Simulation summary

Calculations on V2O in P-3m1 with RPA@r2SCAN yield a formation energy from the elements of -1.3 eV per atom. Measurements on V2O (monoclinic) find a formation enthalpy of -458 kJ/mol, or -1.58 eV/atom (298 K).
With SCAN+rVV10, we obtain for Zr4S3Se2Te3 in P3m1 a formation energy from the elements of -1.3 eV per atom.
With PET-OMAD-S (machine-learned potential), we obtain for Ti₂Nb₄N₃ in Cm a formation energy from the elements of -1.2 eV per atom.
With PET-OMat-S (machine-learned potential), we obtain for CuIn₃As₂Se₂ in P4̄m2 a formation energy from the elements of -0.3 eV per atom.
With DFT-PBEsol, we obtain for In₂Ga₃As₂Sb₃ in R3m a formation energy from the elements of -0.1 eV per atom.
Calculations on SrCa₂Se₃ in P3̄m1 with DFT-r2SCAN yield a formation energy from the elements of -2.3 eV per atom.
Calculations on Pb5SnS6 in P-3m1 with DFT-HSE06 yield a formation energy from the elements of -0.5 eV per atom.
Calculations on Rb2LiScF6 in Fm-3m with PET-MAD-S 1.6 (machine-learned potential) yield a formation energy from the elements of -3.6 eV per atom.
Calculations on In₃O₄I in P4/mmm with MACE-MPA-0 (machine-learned potential) yield a formation energy from the elements of -1.3 eV per atom.
With DFT-r2SCAN, we obtain for AgZn₂AlO₄ in I4̄2m a formation energy from the elements of -1.9 eV per atom.
Calculations on Hf₃Rh₃Ni₂B in P6̄2m with DFT-HSE06 yield a formation energy from the elements of -0.9 eV per atom.
Calculations on MgScPdSn in F4̄3m with DFT-r2SCAN yield a formation energy from the elements of -0.6 eV per atom.
With DFT-r2SCAN, we obtain for Pd₃InSnSe₂ in R3̄m a formation energy from the elements of -0.5 eV per atom.
With SevenNet-l3i5 (machine-learned potential), we obtain for K₃NaAg₂Te₃ in Amm2 a formation energy from the elements of -0.7 eV per atom.
Calculations on CsRbAgSb in Ama2 with DFT-HSE06 yield a formation energy from the elements of -0.4 eV per atom.
Calculations on scheelite-type barium tungstate in I4₁/a (initially C2/c) with DFT-r2SCAN yield a formation energy from the elements of -2.9 eV per atom. As measured, it has a formation enthalpy of -402 kcal/mol (298 K).
With TM, we obtain for Al₄C₂SSe in I4̄ a formation energy from the elements of -0.5 eV per atom.
With DFT-r2SCAN, we obtain for Y₂ZrScP₂ in Immm a formation energy from the elements of -1.2 eV per atom.
With DFT-r2SCAN, we obtain for Cd2Zn2S3Se in R3m a formation energy from the elements of -0.9 eV per atom.
With DFT-HSE06, we obtain for HgHf₂Ti in P4/mmm a formation energy from the elements of -0.1 eV per atom.
Calculations on Al3Zn5P4 in Cm with DFT-HSE06 yield a formation energy from the elements of 0.2 eV per atom.
Calculations on ZrIrCoAl in F-43m with DFT-PBEsol yield a formation energy from the elements of -0.7 eV per atom.
Calculations on CaPbCdO₂ICl in Cm with DFT-HSE06 (remark: doubtful: it includes the strain energy of another functional's geometry) yield a formation energy from the elements of -1.6 eV per atom.
Calculations on ScGaAl2O6 in R3m with r2SCAN+D3(BJ) yield a formation energy from the elements of -3.1 eV per atom.
Calculations on Li₂PbI₄ in C2/m with DFT-r2SCAN yield a formation energy from the elements of -1.2 eV per atom.
Calculations on Pb₃GeSSe₃ in Cm with DFT-r2SCAN yield a formation energy from the elements of -0.5 eV per atom.
Calculations on PbAgBi in P6₃mc with DFT-r2SCAN yield a formation energy from the elements of 0.1 eV per atom.
With DFT-HSE06, we obtain for La2O3 in R-3c (remark: doubtful: it includes the strain energy of another functional's geometry) a formation energy from the elements of -3.5 eV per atom. Experimentally, La2O3 (hexagonal, P-3m1) has a formation enthalpy of -428.6 kcal/mol (298 K).
With DFT-r2SCAN, we obtain for TaAg2 in Cmcm a formation energy from the elements of 0.5 eV per atom.
With PET-MAD-S 1.6 (machine-learned potential), we obtain for Mg2CdZnTe2Se2 in Pmm2 a formation energy from the elements of -1.0 eV per atom.
Calculations on Ta₂V₂WMo in P4mm with PET-OMat-S (machine-learned potential) yield a formation energy from the elements of -0.1 eV per atom.
Calculations on TiWCN in Pmn2₁ with PET-OMAD-S (machine-learned potential) yield a formation energy from the elements of -0.8 eV per atom.